Calculations on P_N at an a-type edge threading dislocation in GaN (P63mc) (Burgers vector 1/3⟨11-20⟩, line along [0001], glide plane (1-100), core structure: 5/7 ring, one defect per 10.4 Å of line) with r2SCAN meta-GGA yield a dNN(P), bulk, q = 0 of 2.2 Å, a q_Löwdin(P), bulk, defect charge 0 of -0.21 e and a ΔV_rel (bulk, q = 0) of 14.3 Å^3.